Simulation summary

Ni2PdPtSi2 (space group P3m1) by HSE06 (remark: doubtful: it includes the strain energy of another functional's geometry) => formation energy -0.56 eV/atom
BGaNP (space group P3m1) by RPA@r2SCAN => formation energy -0.13 eV/atom
GaTa3 (space group Pmmn) by HSE06 => formation energy -0.07 eV/atom
Hf2InN (space group P63/mmc) by optB88-vdW (remark: doubtful: it includes the strain energy of another functional's geometry) => formation energy -1.12 eV/atom
AgInSc2 (space group Fm-3m) by BEEF-vdW => formation energy -0.33 eV/atom
half-Heusler AuPbSc by PBEsol => formation energy -0.59 eV/atom
Ag2AlF6K (space group Fm-3m) by MS0 => formation energy -2.29 eV/atom
Ni5Ti (space group Cmmm) by SCAN (remark: doubtful: it includes the strain energy of another functional's geometry) => formation energy -0.27 eV/atom
NbTi3Si2Ge2 (space group Pmmm) by HSE06 (remark: doubtful: it includes the strain energy of another functional's geometry) => formation energy -0.49 eV/atom
Ba2MgS4Sr (space group P2/m) by r2SCAN => formation energy -2.14 eV/atom
SbSc2Te (space group P-6m2) by PBEsol => formation energy -1.14 eV/atom
In4AlNSb4 (space group R3m) by rMS-RPBEl (remark: doubtful: it includes the strain energy of another functional's geometry) => formation energy 0.22 eV/atom
Cd3MgS2Se2 (space group Fmm2) by LDA => formation energy -0.77 eV/atom
As3Sc4Te (space group Cmmm) by MACE-MPA-0 (machine-learned potential) => formation energy -1.34 eV/atom
InN2Sc (space group Cm) by r2SCAN => formation energy -1.00 eV/atom
C2Cl4S2 (space group P21/c) by mBEEF (remark: doubtful: it includes the strain energy of another functional's geometry) => formation energy -0.02 eV/atom
Sb3ScSe3Te3 (space group Pm) by BEEF-vdW => formation energy -0.49 eV/atom
AgBiCa (space group F-43m) by PBEsol => formation energy -0.56 eV/atom
Ca2LaRuSr (space group P4/mmm) by HSE06 => formation energy -0.05 eV/atom
Ag2LaMg (space group R-3m) by RPA@r2SCAN => formation energy -0.25 eV/atom
Hf3SSe3Te2 (space group P3m1) by rVV10 => formation energy -1.16 eV/atom
RbNaCdS2 (space group I-4m2) by HSE06 => formation energy -1.00 eV/atom
AgNSr6 (space group C2/m) by PET-MAD-S 1.6 (machine-learned potential) => formation energy -0.27 eV/atom
CsRbSe (space group P4/nmm) by r2SCAN+rVV10 (remark: doubtful: it includes the strain energy of another functional's geometry) => formation energy -1.27 eV/atom
MnCu2Ga (space group Fm-3m) by OFR2 => formation energy -0.06 eV/atom
AsB2K6P3 (space group P1) by r2SCAN => formation energy -0.54 eV/atom
Y2Cl3I3 (space group P-6) by PBEsol => formation energy -1.96 eV/atom
Bi6Ga7P (space group I-4m2) by MACE-MPA-0 (machine-learned potential) => formation energy -0.02 eV/atom
CaScZn4 (space group Pmmm) by r2SCAN+D3(BJ) => formation energy -0.32 eV/atom
Pb4SnTe5 (space group Immm) by PET-OMAD-S (machine-learned potential) => formation energy -0.36 eV/atom
CoPtW (space group Imm2) by PBEsol => formation energy -0.18 eV/atom
TiNiSi-type GePtTi by PBEsol => formation energy -0.85 eV/atom